Computed values

- cubic perovskite CsMgF3: PBE+D3(BJ) hole effective mass mh* harmonically averaged over directions 1.348 m₀
- NaLaZr2O6 (space group Cm): r2SCAN hole effective mass mh* harmonically averaged over directions 1.445 m₀